DFT results

IrPdGa₂ (P4/mmm, no. 123) by r2SCAN meta-GGA (remark: metallic, and in good metals electrons carry most of the heat) => bulk over shear modulus 3.49, longitudinal sound speed 4.54 km/s, transverse sound speed 2.07 km/s, mean sound speed 2.33 km/s, Debye temperature 286 K, minimum lattice thermal conductivity 0.82 W/(m K)